At the DFT-HSE06 level, a neutral Mg-on-Zn antisite in Mg2ZnSb2 in P3m1 (45-atom cell, from the pure elements) (remark: doubtful: it includes the strain energy of another functional's geometry) shows a formation energy of -0.65 eV.

At the DFT-PBEsol level, a (100) slab of orthorhombic CaMnOS in Cmc2$_{1}$ (7.5 Å thick film) (remark: not the ground state) shows a magnetic moment of 1.25 μB/atom.

At the DFT-r2SCAN level, vanadium incorporated on the Ta sublattice (site 1 of 2) in rhombohedral Ta$_{4}$Cr$_{3}$C$_{7}$ in R3 (substitution level 1/8) shows a lattice constant a of 8.146 Å, a lattice constant c of 7.521 Å, a mean distance from the doped site to its 6 nearest neighbours of 2.148 Å and a change in volume per atom of -1.619 %.

According to rev-vdW-DF2, a neutral Ba-on-In antisite in Ba9In4N in P-1 (28-atom cell, from the pure elements) (remark: doubtful: it includes the strain energy of another functional's geometry) has a formation energy of 1.41 eV.

According to optB88-vdW, a (001) slab of monoclinic Sb$_{3}$Te$_{2}$Se$_{2}$ in C2/m (14.3 Å thick film) has a computed band gap of 0.00 eV.

At the DFT (LDA) level, a neutral missing N atom (v_N) (site 3 of 3) in PbN3Cl in P2_1/m, no. 11 (periodic cell with 40 atoms) shows a computed widest gap near the Fermi level of 2.351 eV and a computed gap between filled and empty levels of 0.051 eV.

At the mBJ level, In6TeO12 in R-3 shows an onset of strong absorption (10 per μm) of 4.641 eV, a reflectance at 589 nm of 8.742 %, a refractive index at 589 nm of 1.840, an extinction coefficient at 589 nm of 0.000, a refractive index at 193 nm of 1.975 and an extinction coefficient at 193 nm of 0.382.

According to r²SCAN+rVV10, tetragonal TiNi$_{2}$Cu in P4/mmm has a density of states within about 0.2 eV of the Fermi level of 0.348 states/eV per atom and a mean Fermi velocity of 4.702 10⁵ m/s.

At the DFT-r2SCAN level, hexagonal CaMg$_{3}$ in P6$_{3}$/mmc shows a formation energy of -0.04 eV/atom.

According to DFT-HSE06, a (010) slab of monoclinic CuGeO$_{3}$ in P2$_{1}$/c (13.5 Å thick film) has a mean distance to the nearest neighbour of 1.789 Å, a distance between the film's outermost nuclei of 13.39 Å and a shortest distance between two atoms of 1.677 Å.

At the HISS level, Pt3Cu2 in P4/m shows a computed band gap of 0.00 eV.

According to DFT-PBEsol, orthorhombic Ti$_{5}$NbZn$_{6}$ in Immm has a density of states within about 0.4 eV of the Fermi level of 0.897 states/eV per atom, a spin polarisation near the Fermi level of -1.95 % and a largest spin moment on one atom of 0.192 μB.

At the DFT-r2SCAN level, Cu$_{\mathrm{Zn}}$ (next to 1 S and 3 Se) in monoclinic ordered Mg$_{0.5}$Zn$_{0.5}$S$_{0.5}$Se$_{0.5}$ in Cm (substitution level 1/8) shows a lattice constant a of 14.88 Å, a lattice constant b of 3.997 Å, a lattice constant c of 6.920 Å, a mean distance from the doped site to its 4 nearest neighbours of 2.404 Å and a change in volume per atom of -0.513 %.

At the PBEsol+D3 level, SiC2N4 in Pn-3m shows a computed widest gap near the Fermi level of 4.265 eV and a computed gap between filled and empty levels of 4.265 eV.

According to PET-OMat-S (machine-learned potential), tetragonal Sc$_{2}$Zn in I4/mmm has a shear modulus (Hill average) of 33.44 GPa, a Young's modulus (Hill average) of 84.82 GPa, an elastic constant C11 of 92.19 GPa, an elastic constant C12 of 42.62 GPa, an elastic constant C13 of 48.87 GPa and an elastic constant C33 of 83.83 GPa.

According to r²SCAN+rVV10+SOC, Te$_{\mathrm{Sb}}$ (site 3 of 3) in orthorhombic Ga$_{7}$AsSb$_{6}$ in Imm2 (substitution level 1/12) (remark: doubtful: it includes the strain energy of another functional's geometry) has a substitution energy of 0.43 eV.

According to DFT-PBEsol, orthorhombic ordered Rb$_{0.5}$K$_{0.5}$PtO$_{2}$ in Amm2 has an elastic Debye temperature of 182.7 K.

According to HSE06+D3(BJ), a sheet of Hf3TaSe8 in P2/m (2 layers) has a computed band gap of 0.00 eV.

At the DFT-PBEsol level, a neutral H interstitial in Sr4CaS5 in I4/mmm (30-atom cell) shows a net spin moment of the cell of 1 μB and a largest spin moment on one atom of 0.411 μB.

According to HSE12s, tetragonal Ag$_{2}$Zn$_{2}$Sn in P4/mbm has a computed band gap of 0.00 eV.

At the DFT-r2SCAN level, Mn$_{\mathrm{Ni}}$ in tetragonal NbNi$_{2}$Zn$_{3}$ in P4/mmm (substitution level 1/8) shows a lattice constant a of 2.880 Å, a lattice constant c of 9.555 Å, a mean distance from the doped site to its 8 nearest neighbours of 2.563 Å and a change in volume per atom of 1.604 %.

At the DFT-HSE06 level, V$_{\mathrm{Al}}^{×}$ in hexagonal Zr$_{6}$FeAl$_{2}$ in P$\bar{6}$2m (27-atom supercell, referenced to the pure elements) (remark: doubtful: it includes the strain energy of another functional's geometry) shows a formation energy of 2.94 eV.

According to DFT-r2SCAN, orthorhombic CoNi$_{5}$Cu$_{10}$ in Cmmm has a formation energy of 0.07 eV/atom.

At the DFT-PBEsol level, orthorhombic ordered PbSe$_{0.8}$Te$_{0.2}$ in Immm shows a formation energy of -0.50 eV/atom.

At the DFT-PBEsol level, CePd2Zn3 in P6/mmm shows a density of states within about 0.4 eV of the Fermi level of 1.825 states/eV per atom, a spin polarisation near the Fermi level of 40.89 % and a largest spin moment on one atom of 0.586 μB.

At the HSE03 level, Ag substituting for Pd in B2 MnPd in Pm-3m (1 in 16) (remark: doubtful: the result may have an error that comes from the set-up or the analysis) shows a largest spin moment on one atom of 4.408 μB.

At the DFT-HSE06 level, As$_{\mathrm{Sb}}$ in tetragonal ordered In$_{0.25}$Al$_{0.75}$Sb in I$\bar{4}$2m (6.25% As doping) shows a lattice constant a of 6.235 Å, a lattice constant c of 12.42 Å, a mean distance from the doped site to its 4 nearest neighbours of 2.562 Å and a change in volume per atom of -1.449 %.

At the DFT-r2SCAN level, a (110) slab of tetragonal ordered Ba$_{0.8}$Sr$_{0.2}$Au in P4/mmm (8.3 Å thick film) shows a surface energy of 0.52 J/m2.

At the TASK level, a (101) slab of tetragonal Hf$_{4}$ZnGa in P4/mcc (8.1 Å thick film) shows a work function of 3.27 eV.

At the DFT-PBEsol level, cubic NbCo$_{4}$Ag in F$\bar{4}$3m shows a formation energy of -0.02 eV/atom.

According to DFT-HSE06, V$_{\mathrm{Mg}}^{×}$ (site 2 of 4) in orthorhombic Mg$_{6}$ZnGa in Amm2 (32-atom supercell, referenced to the pure elements) (remark: doubtful: it includes the strain energy of another functional's geometry) has a formation energy of 0.46 eV.

At the HSE12+SOC level, a (010) slab of monoclinic CaWO$_{4}$ in P2/c (17.3 Å thick film) shows an ionization potential of 8.39 eV.